DFT results

Ac4 S3 Si1 (space group No. 139) by r²SCAN+rVV10 => permittivity at 633 nm (ε1) 0.75, permittivity at 633 nm (ε2) 5.7
Co2 Mo1 Zn1 (space group No. 225) by DFT-r2SCAN => permittivity at 633 nm (ε1) 11, permittivity at 633 nm (ε2) 60
Au3 Ca1 Ga1 (space group No. 205) by DFT-r2SCAN => permittivity at 633 nm (ε1) -13, permittivity at 633 nm (ε2) 23
Mg1 Pt4 Ti2 Zn1 (space group No. 166) by DFT-r2SCAN => permittivity at 633 nm (ε1) -1.1, permittivity at 633 nm (ε2) 14
Mn1 Ti1 W2 (space group No. 216) by DFT-r2SCAN => permittivity at 633 nm (ε1) -5.9, permittivity at 633 nm (ε2) 31
In1 Pd1 (space group No. 63) by DFT-r2SCAN => permittivity at 633 nm (ε1) -11, permittivity at 633 nm (ε2) 6.8
La6SiP2Te3 (space group C2/m) by r²SCAN+rVV10 => permittivity at 633 nm (ε1) 6.5, permittivity at 633 nm (ε2) 3.8
Au1 Ca1 Ga4 (space group No. 63) by DFT-r2SCAN => permittivity at 633 nm (ε1) -13, permittivity at 633 nm (ε2) 29
MgPtCuGa (space group F-43m) by DFT-r2SCAN => permittivity at 633 nm (ε1) -8.5, permittivity at 633 nm (ε2) 3.8
Au2 Ba1 Sn4 (space group No. 136) by DFT-r2SCAN => permittivity at 633 nm (ε1) -14, permittivity at 633 nm (ε2) 28
Fe1 Ru3 Si2 (space group No. 123) by DFT-r2SCAN => permittivity at 633 nm (ε1) 8.8, permittivity at 633 nm (ε2) 20
Al1 Si5 Y5 (space group No. 63) by DFT-r2SCAN => permittivity at 633 nm (ε1) 7.1, permittivity at 633 nm (ε2) 18
BaRh6B4 (space group P6/mmm) by DFT-r2SCAN => permittivity at 633 nm (ε1) -1.8, permittivity at 633 nm (ε2) 17
Pt5 Zn6 (space group No. 71) by DFT-r2SCAN => permittivity at 633 nm (ε1) -10, permittivity at 633 nm (ε2) 16
Ge1 Rh2 Si1 Sr1 (space group No. 129) by DFT-r2SCAN => permittivity at 633 nm (ε1) -7.3, permittivity at 633 nm (ε2) 10
Ag3 Li17 Sn6 (space group No. 157) by DFT-r2SCAN => permittivity at 633 nm (ε1) 7.1, permittivity at 633 nm (ε2) 11